orthorhombic ordered MgS<sub>0.25</sub>Te<sub>0.75</sub> (space group Amm2, no. 38)
functional: DFT-r2SCAN
hole mass (harmonic mean over directions): 0.493 m_e

monoclinic AuBr<sub>2</sub>I<sub>2</sub>Tl (space group C2/c, no. 15)
functional: TASK
hole mass (harmonic mean over directions): 1.192 m_e

tetragonal BiBrSr<sub>4</sub>Te<sub>2</sub> (space group I4/mmm, no. 139)
functional: GAM
hole mass (harmonic mean over directions): 0.435 m_e
shear modulus (Hill average): 16.03 GPa
Young's modulus (Hill average): 39.61 GPa
elastic constant C11: 59.01 GPa
elastic constant C12: 11.06 GPa

monoclinic Mg<sub>4</sub>PbSe<sub>2</sub>Te<sub>3</sub> (space group C2/m, no. 12)
functional: DFT-PBEsol
remark: doubtful
hole mass (harmonic mean over directions): 0.402 m_e

tetragonal MgPb<sub>2</sub>S<sub>2</sub>Se (space group I4/mmm, no. 139)
functional: DFT-r2SCAN
hole mass (harmonic mean over directions): 0.417 m_e

orthorhombic Cd<sub>4</sub>PbSe<sub>5</sub> (space group Imm2, no. 44)
functional: DFT (LDA)
hole mass (harmonic mean over directions): 2.129 m_e

monoclinic CdO<sub>6</sub>Sr<sub>2</sub>Zn<sub>3</sub> (space group C2, no. 5)
functional: DFT-r2SCAN
remark: doubtful
hole mass (harmonic mean over directions): 1.108 m_e

vacancy-ordered double perovskite rubidium hexabromotellurate
functional: rSCAN
hole mass (harmonic mean over directions): 1.545 m_e